Calculated properties

When the band of the Si-O stretch of O bonded to Hf and Si (mixed with the antisymmetric Hf-O stretch of O bonded to Hf and Si; the lower in wavenumber of 2 such; one mode per cell) at the reacting site before the step (O)2HfCl2* + H2O → (O)2HfCl(OH)* + HCl (earlier: HfCl4 binds at O-H and loses Cl as HCl, then the grafted group loses Cl as HCl to another O-H) on amorphous SiO2 with 4.1 OH per nm² (1.5 nm² cell) is calculated with DFT (PBEsol) (remark: not checked against measurements; one small patch, and a learned potential made the glass), the integrated IR absorption intensity per cell, polarised along the surface normal is 37 km/mol.